DFT results

RuPd3 (space group Pm-3m); PW91 (remark: doubtful: it includes the strain energy of another functional's geometry); heat of formation 0.2 eV per atom